DFT results

monoclinic Sr2HfZrS4O2 (space group C2/m, No. 12); DFT (PBE) (remark: doubtful: it includes the strain energy of another functional's geometry); energy of mixing from Sr2HfZrO6 and Sr2HfZrS6 in the I4/m structure: 10.58 meV/atom